Simulation summary

A two-dimensional structure of hexagonal NbS2 (niobium disulphide) (P63mc) (2-layer) was studied in PBEsol, where its near-Fermi-level density of states (DOS, window half-width ≈ 0.2 eV) equals 0.583 states/eV per atom.

the monoclinic InAl5(010) surface (C2/m) (slab thickness = 18.2 Å) was studied in LDA (remark: doubtful), where its near-Fermi-level density of states (DOS, window half-width ≈ 0.2 eV) equals 0.420 states/eV per atom.

A (110) film of PtNiZn2 (about 9 Å thick ({101} on the underlying tetragonal axes), with Pd for the outermost Ni) was studied in RPBE (remark: doubtful), where its near-Fermi-level density of states (DOS, window half-width ≈ 0.2 eV) equals 0.322 states/eV per atom.

Within PBEsol, a (001)-oriented slab of AuO2 (gold dioxide) (~7 Å thick, outermost Au replaced by Ag) is found to have a near-Fermi-level density of states (DOS, window half-width ≈ 0.2 eV) of 1.459 states/eV per atom.

Within PW91, a (001)-oriented slab of LaBi (lanthanum bismuthide) (~10 Å thick, outermost La replaced by Ga) is found to have a near-Fermi-level density of states (DOS, window half-width ≈ 0.2 eV) of 1.069 states/eV per atom.

Within PBEsol, the tetragonal ThGaSi(100) surface (I-4m2) (slab thickness = 6.2 Å) is found to have a near-Fermi-level density of states (DOS, window half-width ≈ 0.2 eV) of 0.635 states/eV per atom.

the orthorhombic PdNiGe2(100) surface (Pmn21) (slab thickness = 7.1 Å) was studied in PBE, where its near-Fermi-level density of states (DOS, window half-width ≈ 0.2 eV) equals 0.479 states/eV per atom.

The (100) surface of C54 TiSi2 (Fddd) (3.6 Å film) was studied in LDA, where its near-Fermi-level density of states (DOS, window half-width ≈ 0.2 eV) equals 0.733 states/eV per atom.

Within PBE, the cubic Li2RhGa(110) surface (F-43m) (slab thickness = 8.4 Å) is found to have a near-Fermi-level density of states (DOS, window half-width ≈ 0.2 eV) of 0.437 states/eV per atom.

A (111)-oriented slab of Ir2P (diiridium phosphide) (~10 Å thick, outermost Ir replaced by Ru) was studied in optB88-vdW, where its near-Fermi-level density of states (DOS, window half-width ≈ 0.2 eV) equals 0.805 states/eV per atom.

Within optB86b-vdW, a two-dimensional structure of 1T-titanium diselenide (P-3m1) (1-layer-thick film) is found to have a near-Fermi-level density of states (DOS, window half-width ≈ 0.2 eV) of 0.308 states/eV per atom.

Within RPBE, the monoclinic CaAl2C2(110) surface (P2/m) (slab thickness = 10.0 Å) is found to have a near-Fermi-level density of states (DOS, window half-width ≈ 0.2 eV) of 0.216 states/eV per atom.

Within PBE, the tetragonal RuFe2Ni(110) surface (P4/mmm) (slab thickness = 8.4 Å) is found to have a near-Fermi-level density of states (DOS, window half-width ≈ 0.2 eV) of 1.414 states/eV per atom, a spin polarisation near the Fermi level of 0.25 % and a largest atomic spin magnetic moment of 2.916 μ_B.

Within PBEsol, a (10-10) slab of hexagonal MoP (molybdenum phosphide) (P63/mmc) (slab thickness = 5.5 Å) is found to have a near-Fermi-level density of states (DOS, window half-width ≈ 0.2 eV) of 0.751 states/eV per atom.

the tetragonal BaCr2As2(101) surface (I4/mmm) (slab thickness = 3.8 Å) was studied in r2SCAN (remark: not the ground state), where its near-Fermi-level density of states (DOS, window half-width ≈ 0.2 eV) equals 0.242 states/eV per atom, its spin polarisation near the Fermi level equals 99.87 % and its largest atomic spin magnetic moment equals 3.384 μ_B.

Within PBEsol, the trigonal BaSrGa3Al(11-20) surface (P3m1) (slab thickness = 8.8 Å) is found to have a near-Fermi-level density of states (DOS, window half-width ≈ 0.2 eV) of 0.796 states/eV per atom.

TiVGe4 (F222) was studied in optB88-vdW, where its near-Fermi-level density of states (DOS, window half-width ≈ 0.2 eV) equals 0.459 states/eV per atom.

The (100) surface of D022 TiAl3 (I4/mmm) (9.6 Å film) was studied in PBE, where its near-Fermi-level density of states (DOS, window half-width ≈ 0.2 eV) equals 0.723 states/eV per atom.

Within r2SCAN, a (100)-oriented slab of TiGa3 (thickness t ≈ 8 Å) is found to have a near-Fermi-level density of states (DOS, window half-width ≈ 0.2 eV) of 0.645 states/eV per atom.

The (100) surface of TiNbCu2 (P2/m) (9.6 Å film) was studied in LDA, where its near-Fermi-level density of states (DOS, window half-width ≈ 0.2 eV) equals 1.081 states/eV per atom.

Within LDA, a two-dimensional structure of trigonal Ge2P2Te (P-3m1) (3-layer) is found to have a near-Fermi-level density of states (DOS, window half-width ≈ 0.2 eV) of 0.400 states/eV per atom.

Ag3Sb (Pmmn) was studied in PBEsol, where its near-Fermi-level density of states (DOS, window half-width ≈ 0.2 eV) equals 0.227 states/eV per atom.

rhombohedral ZnSnCTe (R3m) was studied in revPBE, where its near-Fermi-level density of states (DOS, window half-width ≈ 0.2 eV) equals 0.117 states/eV per atom.

the orthorhombic NbW3(010) surface (Cmmm) (slab thickness = 6.7 Å) was studied in PBEsol (remark: doubtful), where its near-Fermi-level density of states (DOS, window half-width ≈ 0.2 eV) equals 0.911 states/eV per atom.